Calculated properties

Within DD-r²SCAN, a Ge–C defect pair (Ge_C–Cᵢ) in diamond (carbon) (in its lowest form at each charge) (remark: the spin is unsure) is found to have a lowest principal elastic dipole moment at charge 0 (positive sign: defect expands the lattice) of 43.7 eV, a P2 (q = 0), elastic dipole tensor eigenvalue with P1 ≤ P2 ≤ P3 (positive for expansion) of 48.6 eV and an elastic dipole tensor, max. principal value (q = 0, > 0 for expansion) of 95.2 eV.
Within DD-r²SCAN, a Mn–vacancy defect pair (Mn_Ga–V_N) in GaN (gallium nitride) (in its lowest form at each charge) (remark: not checked against measurements) is found to have an algebraically smallest eigenvalue of Pij, the elastic dipole tensor, in the +1 charge state with EF at the valence-band edge (positive if the crystal expands) of -8.6 eV, a middle of the three eigenvalues of the elastic dipole P, charge state q = +1, Fermi level pinned at the VBM, P > 0 for expansion of 2.7 eV and a P1 in the +1 charge state for EF = Ev (elastic dipole principal values ordered P1 ≥ P2 ≥ P3, positive for dilatation of the crystal) of 3.1 eV.